Computed values

formula & case & method & remark & energy relative to the mean of the two neighbouring charge states (positive if this form is never stable) [eV] \\
\hline
low-density a-InGaZnO$_{4}$ model with ρ = 5.24 g·cm⁻³ & O vacancy (charge +1; the missing O was bonded to 1 Ga and 2 Zn; nearest metals Ga at 1.5 Å, Zn at 1.8 Å, Zn at 2.1 Å, Zn at 3.4 Å and Ga at 3.6 Å) & hybrid DFT (HSE06) & not checked against measurements; a learned potential made the glass & 0.35 \\